A neutral bismuth monovacancy (V_Bi) in rhombohedral bismuth scandium oxide (BiScO3) (R3c, #161) was studied in r2SCAN, where its change of the net moment by a vacancy equals 1 μB.
Within r2SCAN, rhombohedral ScAuO2 (R-3m, #166) is found to have a density of 8.24 g/cm³, an energy above competing phases of 18 meV/atom and a cohesive energy of 5.71 eV/atom.
Within r2SCAN+U, orthorhombic TiCuLaSrO6 (Pmma, #51) is found to have a density of 6.11 g/cm³, an energy above competing phases of 16 meV/atom and a states at Fermi level of 0.01 per eV per atom.
Within r2SCAN, the (001) face of tetragonal Rh2ThGe2 (I4/mmm, #139) is found to have an adsorption energy of whole CH4 in r2SCAN of -0.15 eV.
Within r2SCAN, rhombohedral Sn4InTe2 (R-3m, #166) is found to have a volume of 35.5 Å³ per atom.
The (010) face of orthorhombic Hg5Rh12Sc9 (Cmmm, #65) was studied in r2SCAN (remark: on (010), O next to Hg, H to Rh), where its energy of H2O's fragments side by side in r2SCAN equals 1.14 eV.
Within r2SCAN, triclinic IrCo36B35 (P1, #1) is found to have a density of 7.97 g/cm³, an energy above competing phases of 74 meV/atom, a cohesive energy of 5.68 eV/atom and a states at Fermi level of 0.27 per eV per atom.
tetragonal RuMg8Ag16Si7Se32 (P-42m, #111) was studied in HSEsol, where its magnetic moment equals 0.00 μB per atom.